Q: What does DFT (PBEsol) give for YbFeO3 orthoferrite (remark: doubtful)?
A: The heat of formation is -2.3 eV atom⁻¹.

Q: What does PET-MAD-S 1.6 (machine-learned potential) give for tetragonal CaIn2Sb (calcium indium antimonide) (P4/mmm)?
A: The heat of formation is -0.5 eV atom⁻¹.

Q: What does rVV10 give for monoclinic C13H10P4O5 (C2)?
A: The heat of formation is -0.3 eV atom⁻¹.

Task: estimate the DFT (PBEsol) result for hexagonal intermetallic Hf3Pd2Pb3 (P-62m).
Answer: heat of formation -0.3 eV atom⁻¹

Q: What does PET-OMat-S (machine-learned potential) give for tetragonal CdZnPbSe4 (cadmium zinc lead selenide) (I-4)?
A: The heat of formation is -0.4 eV atom⁻¹.

Q: What does HSE06 hybrid DFT give for monoclinic CuNCO (Cm) (remark: doubtful: it includes the strain energy of another functional's geometry)?
A: The heat of formation is -0.3 eV atom⁻¹.

Task: estimate the DFT (PBEsol) result for SbAgSe2 (R-3m).
Answer: heat of formation -0.2 eV atom⁻¹
Experimentally, SbAgSe2 (Fm-3m) has a formation enthalpy of -91 kJ/mol, or -0.236 eV/atom (298 K, EMF).

Q: What does MACE-MPA-0 (machine-learned potential) give for monoclinic AgScS2O8 (C2/m)?
A: The heat of formation is -1.9 eV atom⁻¹.

Q: What does r2SCAN meta-GGA give for hexagonal intermetallic SrMg5 (P6/mmm)?
A: The heat of formation is -0.1 eV atom⁻¹.

Task: estimate the DFT (PBEsol) result for tetragonal MoPd3Si2 (molybdenum palladium silicide) (P4/mmm).
Answer: heat of formation -0.3 eV atom⁻¹

Task: estimate the r2SCAN meta-GGA result for triclinic AlS2 (aluminum sulfide) (P-1) (remark: doubtful: it includes the strain energy of another functional's geometry).
Answer: heat of formation -0.9 eV atom⁻¹

Q: What does DFT (PBEsol) give for tetragonal intermetallic Nb2MoCo6Al3 (P4/mmm)?
A: The heat of formation is -0.4 eV atom⁻¹.